Simulation summary

compound & symmetry & case & method & remark & result & observed \\
\hline
MgAl3 & P4/mmm & - & DFT-r2SCAN & - & formation enthalpy 0.02 eV per atom & - \\
HfI$_{2}$ & No. 194 & (10-15) surface & r²SCAN+rVV10 & - & surface energy σ 0.25 J/m² & - \\
NiAs-type MnSe & P63/mmc & - & DFT-HSE06 & - & theoretical band-gap energy 2.11 eV & MnSe (NaCl type, Fm-3m): band gap 2.5 eV \\
Mg$_{2}$TiCl$_{6}$ & No. 162 & - & r²SCAN+U+rVV10 & - & largest atom-resolved magnetic moment 1.57 μB; magnetic polarization J 0.00 T; energy gain of the FM state over the most stable alternative spin configuration -1 meV per magnetic atom & - \\
KTh$_{2}$Si$_{6}$N$_{11}$ & No. 100 & (110) surface & DFT-r2SCAN & may be polar & surface energy σ 1.77 J/m² & - \\
FeAlTiO5 & Cmc21 & - & r²SCAN+U & - & mass density 4.05 g/cm^3; signed distance to the hull of all other phases (positive above) 37 meV atom⁻¹ & - \\
AlGePN4 & I212121 & - & DFT-r2SCAN & - & theoretical band-gap energy 3.73 eV & - \\
Sr2PtAs2 & Immm & (110) surface & DFT-r2SCAN & - & surface energy σ 0.56 J/m² & - \\
calcite LuBO$_{3}$ & No. 167 & - & PBE0 & - & formation enthalpy -3.21 eV per atom & - \\
Zr$_{5}$O$_{2}$N & No. 15 & - & DFT-r2SCAN & - & total magnetic moment per atom 0.00 μB per atom & - \\
FeB & Pnma & - & DFT-PBEsol & - & mass density 7.18 g/cm^3; signed distance to the hull of all other phases (positive above) -60 meV atom⁻¹; electronic density of states at the Fermi level N(E$_{F}$) 0.82 per eV per atom & density 6.75 g/cm³ \\
Lu$_{2}$Ir$_{5}$InB$_{2}$ & No. 127 & - & DFT-PBEsol & - & formation enthalpy -0.72 eV per atom & - \\
ScInGa$_{2}$S$_{6}$ & No. 144 & - & r²SCAN, Reuss's bound at 300 K & - & B$_{R}$ (300 K, r2SCAN) 28.0 GPa & - \\
K$_{2}$LiVO$_{4}$ & No. 4 & - & DFT-HSE06 & - & theoretical band-gap energy 5.63 eV & - \\
NaScTiO$_{4}$ & No. 62 & - & an independent-particle absorption spectrum (r²SCAN, shifted to HSE06's gap) & - & birefringence at 589 nm (if below the direct band gap) 0.147; refractive index at 589 nm (for photon energies below the direct gap) 2.12; theoretical offset of the absorption edge above E$_{g}$ 0.08 eV; 589 nm birefringence 0.147; refractive index at 589 nm 2.12 & - \\
TaMo3 & Immm & (010) surface & DFT-r2SCAN & - & work function Φ 4.57 eV & - \\
Ba$_{4}$LaO$_{4}$ & No. 87 & - & DFT-r2SCAN & - & transparency bandwidth above the lowest plasmon energy 1.48 eV; width of the photon-energy interval showing hyperbolic behaviour 0.57 eV; CIELAB chroma C*$_{ab}$ 17; CIELAB lightness 55; a* (+ red, − green) 0.00; CIE b* 17 & - \\
K$_{5}$Li$_{2}$Sr$_{2}$Te$_{3}$ & No. 164 & - & DFT-PBEsol & - & total magnetic moment per atom 0.00 μB per atom & - \\
NaBaBr$_{3}$ & No. 62 & - & DFT-r2SCAN & - & volume 32.4 Å³/atom & - \\
InSn2Br5 & I4/mcm & (001) surface, another cut & r²SCAN+rVV10 & may be polar & surface energy σ 0.36 J/m² & - \\
LuBeCrO$_{4}$ & No. 62 & - & DFT-r2SCAN & - & volume 10.5 Å³/atom & - \\
Ba4SrSn5O15 & P4/mmm & - & DFT-r2SCAN & - & mass density 7.00 g/cm^3; signed distance to the hull of all other phases (positive above) 7 meV atom⁻¹; cohesive energy E$_{c}$ 5.21 eV per atom & - \\
Sc$_{2}$WC$_{3}$ & No. 12 & - & DFT-r2SCAN & - & volume 11.5 Å³/atom & - \\
CoNiBe$_{2}$ & No. 26 & - & DFT-r2SCAN & - & shear modulus μ 81 GPa; tensile modulus 212 GPa & - \\
CaMgMn$_{2}$O$_{4}$ & No. 31 & - & HSEsol & - & formation enthalpy -2.41 eV per atom & - \\
Be$_{2}$VBO$_{6}$ & No. 5 & temperature: 300, grain: 20, mass of: B, mass: 27.0 & Boltzmann equation in the hybrid HSE06, with B's mass set to 27 & - & relative coherence contribution to the lattice thermal conductivity at 300 K (BTE, HSE06, mass of one element modified) 1.24 %; four-phonon scattering fraction for heat-carrying phonons at 300 K (BTE, HSE06, one element's mass changed) 2.7 %; 50% heat accumulation mean free path Λ$_{50}$ at 300 K from the Boltzmann transport equation (HSE06, mass substitution on one element) 56.9 nm; a-axis phonon thermal conductivity κ$_{ph}$ at T = 300 K from HSE06 Boltzmann transport with one element's mass artificially changed 24.44 W m⁻¹ K⁻¹; lattice thermal conductivity along the b axis at 300 K from the Boltzmann transport equation in HSE06 with the atomic mass of one element changed 22.98 W m⁻¹ K⁻¹; κ$_{ph}$ parallel to c at 300 K from the Peierls–Boltzmann equation at the HSE06 level, with one element assigned a different mass 17.71 W m⁻¹ K⁻¹ & - \\
AsP & No. 36 & - & r²SCAN+D4 & - & volume 21.7 Å³/atom & - \\
MgCd$_{7}$Te$_{8}$ & No. 216 & - & r²SCAN+rVV10 & - & total magnetic moment per atom 0.00 μB per atom & - \\
Cs$_{3}$NaCuSiAs$_{3}$ & No. 174 & (0001) surface & r²SCAN+rVV10 & - & surface energy σ 0.45 J/m² & - \\
Cu$_{2}$MgO$_{3}$ & No. 59 & - & r²SCAN+U+rVV10, with HSE06's ε∞ & - & highest zone-centre phonon wavenumber with the longitudinal-optical (LO) correction 659 cm-1; combined spectral width of the hyperbolic regions 266 cm-1 & - \\
Li$_{2}$In$_{3}$Ge$_{3}$ & No. 187 & - & DFT-r2SCAN & - & volume 23.1 Å³/atom & - \\
HoScPd & Pnma & - & DFT-r2SCAN & - & mass density 7.81 g/cm^3; signed distance to the hull of all other phases (positive above) -7 meV atom⁻¹; electronic density of states at the Fermi level N(E$_{F}$) 0.97 per eV per atom & - \\